Q: What does DFT (r2SCAN) give for BiTaO4 (space group Pnna) (at 300 K)?
A: The force from third-order IFCs as % of that from second-order IFCs at classical thermal displacements is 14, the % of heat-carrying phonon scattering from 4ph processes is 10 and the percent of lattice heat conduction due to interband phonon tunneling is 17.

Q: What does DFT (r2SCAN) give for NaVO2F2 (space group No. 4) (evaluated at temperature T = 300 K)?
A: The force from third-order IFCs as % of that from second-order IFCs at classical thermal displacements is 17, the % of heat-carrying phonon scattering from 4ph processes is 17 and the percent of lattice heat conduction due to interband phonon tunneling is 20.

Q: What does r2SCAN+U give for Mn2ScInO6 (space group R3) (at 300 K)?
A: The force from third-order IFCs as % of that from second-order IFCs at classical thermal displacements is 16, the % of heat-carrying phonon scattering from 4ph processes is 3 and the percent of lattice heat conduction due to interband phonon tunneling is 3.

Q: What does r2SCAN+rVV10 give for MnSnSe4 (space group No. 10) (evaluated at temperature T = 600 K)?
A: The force from third-order IFCs as % of that from second-order IFCs at classical thermal displacements is 29, the % of heat-carrying phonon scattering from 4ph processes is 10 and the percent of lattice heat conduction due to interband phonon tunneling is 2.

Task: estimate the r2SCAN+rVV10 result for In2SbAs (space group No. 115) (evaluated at temperature T = 300 K).
Answer: force from third-order IFCs as % of that from second-order IFCs at classical thermal displacements 19, % of heat-carrying phonon scattering from 4ph processes 19 and percent of lattice heat conduction due to interband phonon tunneling 0.00

Task: estimate the DFT (r2SCAN) result for spinel Mg2GeO4 (evaluated at temperature T = 300 K).
Answer: force from third-order IFCs as % of that from second-order IFCs at classical thermal displacements 15, % of heat-carrying phonon scattering from 4ph processes 2 and percent of lattice heat conduction due to interband phonon tunneling 2

Q: What does r2SCAN+rVV10 give for CdZn4Te5 (space group No. 156) (evaluated at temperature T = 300 K)?
A: The force from third-order IFCs as % of that from second-order IFCs at classical thermal displacements is 23, the % of heat-carrying phonon scattering from 4ph processes is 24 and the percent of lattice heat conduction due to interband phonon tunneling is 3.

Q: What does r2SCAN+rVV10 give for Cs2SnSe3 (space group C2/m) (at 300 K)?
A: The force from third-order IFCs as % of that from second-order IFCs at classical thermal displacements is 23, the % of heat-carrying phonon scattering from 4ph processes is 31 and the percent of lattice heat conduction due to interband phonon tunneling is 30.

Q: What does DFT (r2SCAN) give for SrRhGe3 (space group No. 107) (evaluated at temperature T = 300 K)?
A: The force from third-order IFCs as % of that from second-order IFCs at classical thermal displacements is 20, the % of heat-carrying phonon scattering from 4ph processes is 8 and the percent of lattice heat conduction due to interband phonon tunneling is 3.

Q: What does DFT (r2SCAN) give for AgBO2 (space group I-42d) (at 300 K)?
A: The force from third-order IFCs as % of that from second-order IFCs at classical thermal displacements is 14, the % of heat-carrying phonon scattering from 4ph processes is 13 and the percent of lattice heat conduction due to interband phonon tunneling is 6.

Task: estimate the DFT (r2SCAN) result for CdZn4Se4S (space group No. 44) (evaluated at temperature T = 300 K).
Answer: force from third-order IFCs as % of that from second-order IFCs at classical thermal displacements 22, % of heat-carrying phonon scattering from 4ph processes 16 and percent of lattice heat conduction due to interband phonon tunneling 2

Q: What does DFT (r2SCAN) give for Ba3Sc2WO9 (space group P-3m1) (at 300 K)?
A: The force from third-order IFCs as % of that from second-order IFCs at classical thermal displacements is 14, the % of heat-carrying phonon scattering from 4ph processes is 9 and the percent of lattice heat conduction due to interband phonon tunneling is 11.

Q: What does DFT (r2SCAN) give for SrAl2As2O7 (space group R32) (at 600 K)?
A: The force from third-order IFCs as % of that from second-order IFCs at classical thermal displacements is 21, the % of heat-carrying phonon scattering from 4ph processes is 20 and the percent of lattice heat conduction due to interband phonon tunneling is 18.

Q: What does r2SCAN+rVV10 give for demicheleite-(I) (BiSI) (evaluated at temperature T = 600 K)?
A: The force from third-order IFCs as % of that from second-order IFCs at classical thermal displacements is 26, the % of heat-carrying phonon scattering from 4ph processes is 24 and the percent of lattice heat conduction due to interband phonon tunneling is 16.

Task: estimate the DFT (r2SCAN) result for MgZn3O4 (space group No. 31) (evaluated at temperature T = 600 K).
Answer: force from third-order IFCs as % of that from second-order IFCs at classical thermal displacements 29, % of heat-carrying phonon scattering from 4ph processes 16 and percent of lattice heat conduction due to interband phonon tunneling 4

Task: estimate the DFT (r2SCAN) result for Ba2CaB2S6 (space group No. 12) (evaluated at temperature T = 300 K).
Answer: force from third-order IFCs as % of that from second-order IFCs at classical thermal displacements 18, % of heat-carrying phonon scattering from 4ph processes 13 and percent of lattice heat conduction due to interband phonon tunneling 12